Calculated properties

InGaZnO₄ (amorphous), O atom (bonded to 1 In, 1 Ga and 1 Zn; 3.96 Å from the defect) at interstitial H (charge +1; as a hydroxyl; nearest metals In at 2.5 Å, Ga at 2.6 Å, Ga at 2.7 Å, Zn at 2.7 Å and In at 3.0 Å) / r2SCAN (remark: such values missed their lab check; a learned potential made the glass) / oxygen-17 quadrupolar coupling C_Q: 4.50 MHz / asymmetry η_Q of the quadrupole coupling tensor: 0.09
a-InGaZnO (In:Ga:Zn = 2:1:3), O atom (neighbours Zn at 2.10 Å (which has 5 O), In at 2.20 Å (5 O), In at 2.27 Å (5 O), In at 2.33 Å (6 O); 2.66 Å from the defect) at an O vacancy (charge +2; the missing O was bonded to 2 In and 2 Zn; nearest metals Zn at 2.5 Å, Zn at 2.5 Å, In at 2.5 Å, In at 3.0 Å and Zn at 3.1 Å) / r2SCAN (remark: such values missed their lab check; a learned potential made the glass; the sign means little, as η is near 1) / oxygen-17 quadrupolar coupling C_Q: 1.85 MHz / asymmetry η_Q of the quadrupole coupling tensor: 0.87
a-InGaZnO (In:Ga:Zn = 5:1:6), O atom (bonded to 4 In; 3.74 Å from the defect) at interstitial H (charge +1; as a hydroxyl; nearest metals In at 2.6 Å, In at 2.6 Å, In at 2.7 Å, In at 2.8 Å and Zn at 3.5 Å) / HSE06 on r2SCAN geometries (remark: such values missed their lab check; a learned potential made the glass; includes a lasting rearrangement of the glass) / oxygen-17 quadrupolar coupling C_Q: 2.29 MHz
a-InGaZnO (In:Ga:Zn = 5:1:3), O atom (neighbours Zn at 1.88 Å (which has 3 O), Zn at 2.05 Å (5 O), In at 2.07 Å (4 O); H at 2.26 Å; 2.26 Å from the defect) at an O vacancy holding one H (charge -1; as H on metal; the missing O was bonded to 1 Ga and 2 Zn; nearest metals In at 1.6 Å, In at 1.8 Å, Zn at 1.9 Å, Zn at 3.5 Å and In at 3.6 Å) / HSE06 on r2SCAN geometries (remark: such values missed their lab check; a learned potential made the glass; it may ionize in a larger cell; metals trap two of the electrons, and in HSE06 such forms are almost never as stable as charge +1) / oxygen-17 quadrupolar coupling C_Q: 5.03 MHz / asymmetry η_Q of the quadrupole coupling tensor: 0.54
a-InGaZnO (In:Ga:Zn = 4:1:1), O atom (bonded to 2 In and 1 Ga; 2.87 Å from the defect) at interstitial H (charge -1; as a hydroxyl; nearest metals In at 2.6 Å, In at 2.6 Å, Zn at 2.7 Å, In at 2.8 Å and In at 2.8 Å) / LAK on r2SCAN geometries (remark: such values missed their lab check; a learned potential made the glass; metals trap two of the electrons, and in HSE06 such forms are almost never as stable as charge +1) / oxygen-17 quadrupolar coupling C_Q: 4.67 MHz
amorphous Ga-Zn oxide (Ga:Zn = 1:5), O atom (bonded to 1 Ga and 2 Zn at 1.79 to 1.98 Å), defect-free, quenched sample 2 / HSE06 on r2SCAN geometries (remark: such values missed their lab check; a learned potential made the glass) / oxygen-17 quadrupolar coupling C_Q: 4.37 MHz
a-InGaZnO (In:Ga:Zn = 10:1:1), O atom (bonded to 3 In at 2.05 to 2.16 Å), defect-free, quenched sample 4 / r2SCAN (remark: such values missed their lab check; a learned potential made the glass) / oxygen-17 quadrupolar coupling C_Q: 4.66 MHz / asymmetry η_Q of the quadrupole coupling tensor: 0.58
In₂O₃ (amorphous), O atom (bonded to 3 In; 3.32 Å from the defect) at an O vacancy holding one H (charge +1; as H on metal; the missing O was bonded to 3 In; nearest metals In at 1.6 Å, In at 2.2 Å, In at 2.4 Å, In at 3.1 Å and In at 3.8 Å) / HSE06 on r2SCAN geometries (remark: such values missed their lab check; a learned potential made the glass; includes a lasting rearrangement of the glass) / oxygen-17 quadrupolar coupling C_Q: 5.55 MHz
a-InGaZnO (In:Ga:Zn = 1:2:1), O atom (bonded to 1 In, 1 Ga and 2 Zn at 1.98 to 2.42 Å), defect-free, quenched sample 3 / r2SCAN (remark: such values missed their lab check; a learned potential made the glass) / oxygen-17 quadrupolar coupling C_Q: -2.68 MHz / asymmetry η_Q of the quadrupole coupling tensor: 0.63
indium gallium oxide (amorphous, 1 In per 5 Ga), O atom (of a hydroxyl; neighbours Ga at 1.90 Å (which has 4 O), Ga at 1.93 Å (5 O); H at 0.997 Å; 1.0 Å from the defect) at an O vacancy holding two H (charge +2; as one H on metal and a hydroxyl; the missing O was bonded to 1 In and 3 Ga; nearest metals Ga at 1.9 Å, Ga at 2.2 Å, Ga at 2.3 Å, In at 2.5 Å and Ga at 3.6 Å) / HSE06 on r2SCAN geometries (remark: such values missed their lab check; a learned potential made the glass) / oxygen-17 quadrupolar coupling C_Q: 7.05 MHz / asymmetry η_Q of the quadrupole coupling tensor: 0.47
indium zinc oxide (amorphous, 1 In per 3 Zn), O atom (bonded to 2 In and 2 Zn at 2.09 to 2.17 Å), defect-free, quenched sample 1 / r2SCAN with semicore states (remark: such values missed their lab check; a learned potential made the glass) / oxygen-17 quadrupolar coupling C_Q: 4.25 MHz
a-InGaZnO (In:Ga:Zn = 3:1:1), O atom (bonded to 2 In and 2 Zn at 1.95 to 2.18 Å), defect-free, quenched sample 3 / HSE06 on r2SCAN geometries (remark: such values missed their lab check; a learned potential made the glass) / oxygen-17 quadrupolar coupling C_Q: -2.18 MHz